Calculated properties

crystal, system, method, remark, ¹⁷O QCC (C_Q) [MHz]
low-density non-crystalline InGaZnO₄ (mass density 5.24 g/cm³), "O atom (bonded to 2 Ga and 1 Zn at 1.83 to 2.03 Å), quenched sample no. 4, free of defects", HSE06 on r²SCAN geometries, "such values missed their lab check; a learned potential made the glass; the sign means little, as η is near 1", -4.26